First-principles data

At the HISS level, interstitial H near the interface of amorphous SiO2 on amorphous InGaZnO4 (5.3 Å into the amorphous InGaZnO4 from interface 1, bonded to 1 O at charge +1, bonded to 1 Ga at charge -1) (remark: one site in one model; shallow levels aren't counted) shows a charge state stable throughout the band gap of amorphous InGaZnO4 of 1 e.
At the HISS level, missing O atom with F added, near the boundary of amorphous Al2O3 on amorphous InGaZnO4 (2.0 Å into the amorphous Al2O3 from interface 1) (remark: one site in one model; shallow levels aren't counted) shows a charge state stable throughout the band gap of amorphous InGaZnO4 of 1 e.
At the TASK level, an O vacancy near the interface of amorphous HfO2 on amorphous InGaZnO4 (3.7 Å into the amorphous HfO2 from interface 1, at a site bonded to 4 Hf) (remark: one site in one model; shallow levels aren't counted; a lower structure may be missing) shows a charge state stable throughout the band gap of amorphous InGaZnO4 of 2 e.